With HSE06+D3, we obtain for AlSF [P3m1] a highest zone-centre vibration of the computed cell of 836.0 cm⁻¹.